Simulation summary

Q: What does PBE+D3 give for a sheet of BiSbSe2Te (remark: doubtful: it includes the strain energy of another functional's geometry)?
A: The mixing enthalpy ΔH_mix with respect to Bi2Se2Te and Sb2Se2Te in the same 2D structure is -1.643 meV atom⁻¹.

Task: estimate the WC result for a two-dimensional (2D) nanosheet of BiSb3Se4Te2 (remark: doubtful: it includes the strain energy of another functional's geometry).
Answer: mixing enthalpy ΔH_mix with respect to Bi2Se2Te and Sb2Se2Te in the same 2D structure 1.866 meV atom⁻¹